DFT results

Hf2SnS3Se3 in P3m1, +3% biaxial strain in the (0001) plane | r2SCAN+D3(BJ) | strain energy Es 19.70 meV atom⁻¹ | mean in-plane stress σ∥ (positive = tensile) 4.192 GPa
ordered Hg0.25Zn0.5Cd0.25S0.25Se0.75 in Cm, -0.75% biaxial strain in the (001) plane | BEEF-vdW | strain energy Es 0.749 meV atom⁻¹ | mean in-plane stress σ∥ (positive = tensile) -0.499 GPa
Sn3Si5GeC3 in Cm, +1.5% biaxial strain in the (001) plane | r2SCAN | strain energy Es 6.244 meV atom⁻¹ | mean in-plane stress σ∥ (positive = tensile) 3.549 GPa
Al2SnSe in I-42d, +3% biaxial strain in the (110) plane, other dimensions held | r2SCAN | strain energy Es 18.00 meV atom⁻¹ | mean in-plane stress σ∥ (positive = tensile) 3.337 GPa
ordered Mg0.75Zn0.25Se0.25Te0.75 in Cm, +0.75% biaxial strain in the (100) plane | r2SCAN | strain energy Es 0.847 meV atom⁻¹ | mean in-plane stress σ∥ (positive = tensile) 0.585 GPa
MgBi2O6 in P42/mnm, +1% biaxial strain in the (001) plane | AM05 | strain energy Es 1.379 meV atom⁻¹ | mean in-plane stress σ∥ (positive = tensile) 1.963 GPa
MgZn2SeTe2 in P3m1, +2.4% uniaxial strain along [0001] | LDA | strain energy Es 3.653 meV atom⁻¹ | axial stress under uniaxial loading (tensile positive) 1.923 GPa
CsZn2BO3Cl2 in R32, -1% biaxial strain in the (0001) plane | r2SCAN | strain energy Es 1.400 meV atom⁻¹ | mean in-plane stress σ∥ (positive = tensile) -0.963 GPa
MgCdZn2S4 in P-42m, +2% biaxial strain in the (001) plane | PBEsol+D3(BJ) | strain energy Es 3.139 meV atom⁻¹ | mean in-plane stress σ∥ (positive = tensile) 1.250 GPa
GaBNAs in P-6m2, +1% biaxial strain in the (0001) plane | rev-vdW-DF2 | strain energy Es 4.508 meV atom⁻¹ | mean in-plane stress σ∥ (positive = tensile) 4.708 GPa
Hg6ZnS2Se5 in R3m, +2.25% shear strain between [0001] and [1-100] | r2SCAN+rVV10 | strain energy Es 0.506 meV atom⁻¹ | stress in shear 0.268 GPa
BiGaF6 in R-3, +1% biaxial strain in the (11-20) plane | LDA | strain energy Es 0.530 meV atom⁻¹ | mean in-plane stress σ∥ (positive = tensile) 0.623 GPa
BaZnO2 in Cmcm, +2% biaxial strain in the (010) plane, other dimensions held | PET-OMAD-S+D3(BJ) (machine-learned potential) | strain energy Es 8.205 meV atom⁻¹ | mean in-plane stress σ∥ (positive = tensile) 4.192 GPa
post-perovskite MgGeO3 in Cmcm, +1% biaxial strain in the (100) plane | r2SCAN | strain energy Es 2.617 meV atom⁻¹ | mean in-plane stress σ∥ (positive = tensile) 4.507 GPa
zinc tin diphosphide (ZnSnP2) in P-4m2, +2% biaxial strain in the (001) plane | MACE-MPA-0 (machine-learned potential) | strain energy Es 5.731 meV atom⁻¹ | mean in-plane stress σ∥ (positive = tensile) 1.925 GPa
lanthanum indium oxide (LaInO3) in P6_3/mmc, -1.2% biaxial strain in the (0001) plane | PBEsol | strain energy Es 2.952 meV atom⁻¹ | mean in-plane stress σ∥ (positive = tensile) -2.443 GPa
SnGe2 in P-3m1, -1% biaxial strain in the (0001) plane | GFN1-xTB (tight binding) | strain energy Es 1.772 meV atom⁻¹ | mean in-plane stress σ∥ (positive = tensile) -1.083 GPa
AlB2N3 in P63mc, -1% biaxial strain in the (0001) plane | r2SCAN | strain energy Es 3.649 meV atom⁻¹ | mean in-plane stress σ∥ (positive = tensile) -7.456 GPa
SrPdH6 in R-3m, -1.5% uniaxial strain along [0001] | r2SCAN | strain energy Es 0.408 meV atom⁻¹ | axial stress under uniaxial loading (tensile positive) -0.840 GPa
cadmium(II) telluride (CdTe), +1% uniaxial strain along [001] | PBEsol | strain energy Es 0.199 meV atom⁻¹ | axial stress under uniaxial loading (tensile positive) 0.247 GPa
SnGeSi6 in P-42m, -1.2% biaxial strain in the (001) plane | GFN1-xTB (tight binding) | strain energy Es 2.558 meV atom⁻¹ | mean in-plane stress σ∥ (positive = tensile) -1.484 GPa
PbTe2 in I4/mcm, +2.25% shear strain between [110] and [001] | HSE06 | strain energy Es 1.104 meV atom⁻¹ | stress in shear 0.474 GPa
BeCd3S4 in P-43m, +1% biaxial strain in the (001) plane | r2SCAN+D3(BJ)-ATM | strain energy Es 0.938 meV atom⁻¹ | mean in-plane stress σ∥ (positive = tensile) 0.680 GPa
CrB-type YGe in Cmcm, +1.6% biaxial strain in the (001) plane, other dimensions held | PET-OMAD-S (machine-learned potential) | strain energy Es 6.515 meV atom⁻¹ | mean in-plane stress σ∥ (positive = tensile) 2.873 GPa